- Mo monomer on a monolayer of Ir strained pseudomorphically to Cu(111): r²SCAN+rVV10 (remark: not checked against measurements; the added element's arrangement is assumed) surface exchange barrier 0.705 eV